Computed values

Q: What does DD-PBE0 on HSE06 geometries give for Pt on Si's site next to S on Si's site in diamond cubic Si [Fd-3m] (charge -1, spin 1/2, about Cs symmetry, nucleus: Si with 1 Pt at 2.35 Å and 3 Si at 2.35 to 2.37 Å, 2.35 Å from the atom with the most spin, mean of 2 alike) (remark: this charge is never the stable one; the isotropic part lacks core polarization)?
A: The isotropic hyperfine constant a(²⁹Si) is -112 MHz and the ²⁹Si dipolar hyperfine coupling T (A∥ = a_iso + 2T) is -13.2 MHz.

Task: estimate the DD-PBE0 on HSE06 geometries result for the F–S complex (F_i–S_C) in 4H-silicon carbide [P63mc] (4H polytype, charge 0, spin 1/2, on the hexagonal site of C, about Cs symmetry, nucleus: Si with 4 C at 1.88 to 1.89 Å, 2.73 Å from the atom with the most spin) (remark: probably depends on the cell's size; a mean over unlike nuclei or directions; the isotropic part lacks core polarization).
Answer: isotropic hyperfine constant a(²⁹Si) 4.42 MHz and ²⁹Si dipolar hyperfine coupling T (A∥ = a_iso + 2T) -2.09 MHz